{"formula": "Ca3N2", "sg": "C2/m", "xc": "r2SCAN meta-GGA", "volume [Å³/atom]": 17.1}
{"formula": "Ti5Ag4", "sg": "No. 139", "xc": "r2SCAN meta-GGA", "density [g/cm³]": 7.22, "energy above competing phases [meV/atom]": 21, "cohesive energy [eV/atom]": 3.91, "states at Fermi level [per eV per atom]": 0.55}
{"formula": "CaAg3F6", "sg": "No. 12", "xc": "r2SCAN meta-GGA", "volume [Å³/atom]": 15.4}
{"formula": "Ta9In3N4", "sg": "P63/mcm", "xc": "r2SCAN meta-GGA", "shear modulus [GPa]": 108, "Young's modulus [GPa]": 276}
{"formula": "Ba5Ru6O24", "sg": "P-1", "xc": "r²SCAN, with faces that a learned potential relaxed and DFT didn't", "formation energy of a 5 nm particle, from slabs that a learned potential relaxed and DFT didn't [eV per atom]": -1.588}
{"formula": "Zr2TaWC4", "sg": "No. 194", "xc": "r2SCAN meta-GGA", "shear modulus [GPa]": 199, "Young's modulus [GPa]": 488}
{"formula": "In2Te", "sg": "No. 164", "case": "(10-10) slab", "xc": "r²SCAN+rVV10", "work function [eV]": 3.88}
{"formula": "Ca5Si2N6", "sg": "No. 12", "xc": "DD-r²SCANH", "calculated band gap [eV]": 4.17}
{"formula": "WNiPt", "sg": "No. 15", "case": "(100) slab, no spin", "xc": "r2SCAN meta-GGA", "surface energy [J/m2]": 2.42}
{"formula": "ordered GeSe1.5S0.5", "sg": "No. 24", "xc": "r²SCAN+rVV10", "volume [Å³/atom]": 25.4}
{"formula": "tetragonal trinickel phosphide", "case": "(110) slab, no spin", "xc": "r2SCAN meta-GGA", "surface energy [J/m2]": 1.44}
{"formula": "KCuNpS3", "sg": "No. 63", "xc": "r2SCAN meta-GGA", "remark": "the magnetic order is undecided", "net moment [μB/atom]": 0.50}
{"formula": "Tl3Zr6N4", "sg": "No. 187", "xc": "r2SCAN meta-GGA", "net moment [μB/atom]": 0.00}
{"formula": "CuCdAlTe3", "sg": "Cm", "xc": "DD-r²SCANH with spin-orbit coupling", "calculated band gap [eV]": 1.55}
{"formula": "ZrCo2Si2", "sg": "I4/mmm", "case": "(001) surface", "xc": "RPBE", "adsorption energy of H by RPBE [eV]": -0.35}
{"formula": "ordered Mg0.75Cd0.25Te", "sg": "No. 31", "xc": "HSE06+D3", "energy of formation [eV/atom]": -0.84}
{"formula": "monoclinic barium bismuth oxide", "sg": "No. 12", "xc": "r2SCAN meta-GGA", "calculated band gap [eV]": 0.29}
{"formula": "Ga4SnSb2Se", "sg": "No. 121", "xc": "r²SCAN+rVV10", "shear modulus [GPa]": 31, "Young's modulus [GPa]": 79}
{"formula": "Ba24PbTh7S56", "sg": "No. 38", "xc": "r²SCAN+rVV10", "density [g/cm³]": 4.63, "energy above competing phases [meV/atom]": 26, "cohesive energy [eV/atom]": 5.04}
{"formula": "vanadium(II) phosphate", "sg": "No. 14", "xc": "HSE06, of the electrons alone, at long wavelengths", "refractive index": 1.759, "birefringence": 0.078}
{"formula": "PtGeSbS4Cl3", "sg": "No. 2", "case": "Ga_Ge center", "xc": "r²SCAN+rVV10, against HSE06's band edges", "defect's donor level, below the conduction-band bottom [eV]": 1.49, "defect's acceptor level, above the valence-band top [eV]": 0.63, "defect's deepest level, from the nearer band edge [eV]": 0.63, "peak energy of the acceptor's emission [eV]": 1.02, "defect's classical barrier to capture [eV]": 0.55}
{"formula": "BaP2N4", "sg": "No. 182", "xc": "r²SCAN+rVV10", "density [g/cm³]": 4.62, "energy above competing phases [meV/atom]": 66, "cohesive energy [eV/atom]": 5.12}
{"formula": "Hf4HgCd2TlN2", "sg": "No. 12", "xc": "DFT-LDA", "net moment [μB/atom]": 0.00}
{"formula": "LiNi7Mo8O32", "sg": "No. 6", "xc": "r2SCAN meta-GGA", "density [g/cm³]": 4.86, "energy above competing phases [meV/atom]": 11, "cohesive energy [eV/atom]": 5.40}
{"formula": "strontium monoaluminate", "sg": "No. 62", "case": "Ag_i center", "xc": "r²SCAN, against HSE06's band edges", "defect's donor level, below the conduction-band bottom [eV]": 0.99, "defect's acceptor level, above the valence-band top [eV]": 5.27, "defect's deepest level, from the nearer band edge [eV]": 1.01}
{"formula": "Cd2(SO4)S", "sg": "No. 122", "case": "(112) slab", "xc": "r2SCAN meta-GGA", "surface energy [J/m2]": 0.37}
{"formula": "ThRu2Si2", "sg": "No. 139", "xc": "r²SCAN+rVV10", "energy of formation [eV/atom]": -0.99}
{"formula": "Pr3Tb3Al2Br6", "sg": "No. 69", "case": "(100) slab", "xc": "RPBE", "adsorption energy of H by RPBE [eV]": -0.15}
{"formula": "Sc4Ta2C5", "sg": "No. 164", "xc": "r2SCAN meta-GGA", "remark": "the magnetic order is undecided", "net moment [μB/atom]": 0.03}
{"formula": "ScTe2", "sg": "No. 164", "case": "(0001) slab", "xc": "vdW-DF-cx", "work function [eV]": 5.69}
{"formula": "CdZnO2", "sg": "P3m1", "case": "neutral O vacancy, O-rich", "xc": "r2SCAN meta-GGA", "defect formation energy [eV]": 2.27}
{"formula": "Ba7PtTi32O72", "sg": "Amm2", "xc": "r2SCAN meta-GGA", "energy of formation [eV/atom]": -3.32}